DFT results

[r2SCAN] AlMo8V2 [C2/m]: wavelength of the reflectance dip = 390 nm, reflectance at the dip = 57 %
[r2SCAN] In3Au2La2 [C2/m]: electric field gradient (EFG) Vzz at lanthanum nuclei = 4.89 ×10²¹ V/m², lanthanum electric field gradient (EFG) asymmetry parameter = 0.47, magnitude of the La quadrupole coupling constant = 24.4 MHz, maximum lanthanum nuclear quadrupole resonance (NQR) frequency = 5.10 MHz
[r2SCAN+rVV10] Bi4Pd [P4/nbm]: shear modulus μ = 13.4 GPa, Young's modulus of elasticity = 37.6 GPa, Poisson ratio (ν) = 0.40, density = 11.3 g/cm3, inverse volume compressibility = 61.7 GPa, elastic anisotropy index Aᵁ = 2.7
[r2SCAN] Rh2NiLa8C [P2/m]: electric field gradient (EFG) Vzz at nickel nuclei = 3.03 ×10²¹ V/m², nickel electric field gradient (EFG) asymmetry parameter = 0.61, magnitude of the Ni quadrupole coupling constant = 11.9 MHz, maximum nickel nuclear quadrupole resonance (NQR) frequency = 6.28 MHz, electric field gradient (EFG) Vzz at rhodium nuclei = 4.79 ×10²¹ V/m², rhodium electric field gradient (EFG) asymmetry parameter = 0.60
[r2SCAN] Mo5P4 [I4/m]: L* (CIELAB colour) = 77, a* value = 0.00, CIELAB b* (+ yellow, − blue) = 3, CIE 1976 a,b chroma = 3
[r2SCAN] Y3SeS2 [P-3m1]: incompressibility = 94 GPa
[r2SCAN+rVV10] C18H20O8P2Pb [C2]: c-axis electron effective mass = 2.1 m0, electron effective mass along [010] = 5.9 m0, me* (⊥ bc) = 17 m0
[r2SCAN] Ni5Se8 [F-43m]: L* (CIELAB colour) = 78, a* value = 1, CIELAB b* (+ yellow, − blue) = 3, CIE 1976 a,b chroma = 3
[r2SCAN] Zn7IrSr2 [P-4m2]: average atomic basin volume of strontium from Bader analysis = 18.7 Å^3, average atomic basin volume of iridium from Bader analysis = 25.9 Å^3, average atomic basin volume of zinc from Bader analysis = 18.7 Å^3
[r2SCAN] Zn3Cu4MgSr2 [P-4m2]: imaginary dielectric function ε2 (interband only) at 0.5 eV = 77, imaginary dielectric function ε2 (interband only) at 0.75 eV = 49, imaginary dielectric function ε2 (interband only) at 1 eV = 39, imaginary dielectric function ε2 (interband only) at 1.25 eV = 31, imaginary dielectric function ε2 (interband only) at 1.5 eV = 20, imaginary dielectric function ε2 (interband only) at 2 eV = 8.9
[r2SCAN with spin–orbit coupling] PaLiCSe [R-3m]: spin splitting ΔEVB = 0.00 meV, k-linear spin-splitting coefficient of the valence band = 0.00 eV Å, conduction-band spin splitting Δc = 0.00 meV, spin-splitting parameter α of the conduction band = 0.00 eV Å
[r2SCAN] Pd5YS [P4/mmm]: ε1 at 633 nm = 1.3, imaginary permittivity ε″ at 633 nm = 20
[r2SCAN with spin–orbit coupling] Ni8IrPt2 [P-1]: MAE per unit volume = 5.21 MJ/m³, MAE = 0.47 meV per magnetic atom, anisotropy field Ba = 18 T, magnetic hardness parameter κ = 3.60, BH_max limit = 100 kJ/m³, spin magnetization μ₀M = 0.71 T
[r2SCAN] GaRu2Y3 [P4/mmm]: ε1 at 633 nm = -2.5, imaginary permittivity ε″ at 633 nm = 15
[r2SCAN] Al11La [I4_1/amd]: imaginary dielectric function ε2 (interband only) at 3 eV = 11, imaginary dielectric function ε2 (interband only) at 5 eV = 3.0
[r2SCAN] Ir4TiY2P3 [P-4m2]: average atomic basin volume of yttrium from Bader analysis = 14.1 Å^3, average atomic basin volume of titanium from Bader analysis = 9.8 Å^3, average atomic basin volume of iridium from Bader analysis = 20.3 Å^3, average atomic basin volume of phosphorus from Bader analysis = 15.2 Å^3